Formula, Symmetry, System, Functional, Remark, Result
ScAl₃, Pm3̄m, "substitutional Nb solute on the Al site at a coherent (111) twin boundary, reflection twin, referenced to its site in the bulk", r²SCAN (VASP), not checked against measurements; the reference site may not be converged, "E_site at d = 0.0 Å from the fault center (neighbors: 8 Al, 4 Sc) -0.016 eV; E_site at d = 2.3 Å from the fault center (neighbors: 8 Al, 4 Sc) -0.071 eV; E_site at d = 4.7 Å from the fault center (neighbors: 8 Al, 4 Sc) 0.022 eV"
AlSb, F-43m, "O on Sb's site at the intrinsic stacking fault on (111), charge +1, relative to its site in the bulk on the polar fault's lower-energy side", HSE06 on r²SCAN geometries (VASP), not checked against measurements; uncertain by about 0.005 eV from the potential step across the fault, site energy at 0.5 Å from the fault center toward the anion face (hexagonal stacking) -0.044 eV; site energy at 3.1 Å from the fault center toward the cation face (hexagonal stacking) -0.054 eV
Rh, Fm3̄m, "foreign Mo atom on the (111) crystal face, referenced to molybdenum replacing a surface-layer rhodium atom in the middle of the terrace, one solute per 8.0 Å of step, on unreconstructed vicinal (332) with terraces of width 12.3 Å and close-packed B steps exposing triangular microfacets", LDA on rescaled PBEsol geometries, not checked against measurements, "site energy E_site of an impurity substituting for a host Rh atom in the step-edge row 0.06 eV; site energy for substitution of a top-layer Rh atom at the foot of the step -0.43 eV; E_site (solute adatom attached to the step, μ_Rh = E_bulk per atom) 0.91 eV; energy of the terrace adatom site, with the extra Rh atom at its bulk chemical potential 1.95 eV"
AlN, F4̄3m, "beryllium replacing aluminum at the intrinsic stacking fault on the (111) plane, charge state -1, relative to its bulk site on the lower-energy side of the polar fault", r²SCAN (VASP), not checked against measurements; uncertain by about 0.02 eV from the potential step across the fault, "site energy at 0.3 Å from the fault center toward the cation face (hexagonal stacking) 0.235 eV; site energy at 2.2 Å from the fault center toward the anion face (hexagonal stacking) 0.018 eV; site energy at 2.8 Å from the fault center toward the cation face (cubic stacking) 0.471 eV; segregation energy E_seg (negative if favorable) in locally cubic stacking, 4.7 Å from the fault center on the anion-face side -0.001 eV; segregation energy E_seg (negative if favorable) in locally cubic stacking, 12.3 Å from the fault center on the anion-face side 0.001 eV"
C, Fd3̄m, "arsenic replacing carbon at the intrinsic stacking fault on the (111) plane, q = 0, with its own carrier (heavy-doping limit), referenced to the same site in the bulk", r²SCAN (VASP), not checked against measurements, relative energy of the site with local hexagonal stacking at a distance of 0.3 Å from the middle of the fault -0.253 eV; relative energy of the site with local hexagonal stacking at a distance of 1.8 Å from the middle of the fault -0.106 eV; site energy at 2.3 Å from the fault center (cubic stacking) -0.007 eV; site energy at 3.9 Å from the fault center (cubic stacking) 0.123 eV; site energy at 10.1 Å from the fault center (cubic stacking) 0.002 eV
CdSe, P6₃mc, "O substituting for Se at the I2 intrinsic stacking fault on (0001), charge state 0, relative to its bulk site", r²SCAN (VASP), not checked against measurements, "segregation energy E_seg (negative if favorable) in locally cubic stacking, 0.4 Å from the fault center on the anion-face side 0.022 eV; site energy at 3.1 Å from the fault center toward the cation face (cubic stacking) 0.022 eV; site energy at 4.0 Å from the fault center toward the anion face (hexagonal stacking) -0.002 eV; site energy at 11.1 Å from the fault center toward the anion face (hexagonal stacking) 0.000 eV"
InAs, F-43m, "interstitial Cu at the intrinsic stacking fault on (111), charge +1, relative to its lowest site in the bulk on the polar fault's lower-energy side", r²SCAN (VASP), not checked against measurements; uncertain by about 0.005 eV from the potential step across the fault, "defect site energy at a distance of 1.8 Å from the central plane of the fault in the cation-face direction (coordination: 3 As, 3 In) 0.036 eV"
SiC, F4̄3m, "oxygen replacing carbon at the intrinsic stacking fault on the (111) plane, charge state 0, relative to its bulk site", PBEsol on rescaled r²SCAN geometries (VASP), not checked against measurements; the charge may not stay on the guest; a lower structure may be missing, site energy at 0.3 Å from the fault center toward the anion face (hexagonal stacking) 0.740 eV; site energy at 2.2 Å from the fault center toward the cation face (hexagonal stacking) 0.545 eV; site energy at 4.7 Å from the fault center toward the cation face (cubic stacking) 0.251 eV